First-principles data

[MACE-MPA-0 (machine-learned potential)] scandium tantalate in No. 65, (100)-oriented surface, 6.7 Å slab: E_surf = 1.26 J/m²
[LDA+U] TiO2 in P3121, (10-11) surface, 3.9 Å film: CBM depth below vacuum = 4.52 eV; vs experiment: TiO2 (phase not stated): electron affinity 4.1 eV
[DFT (PBE)] L10 CuNi (remark: doubtful): DOS within ~0.4 eV of EF = 1.165 states/eV per atom
[DFT (r2SCAN)] CoRhV2Ge2 in No. 31, (100)-oriented surface, 3.7 Å slab: E_surf = 1.95 J/m²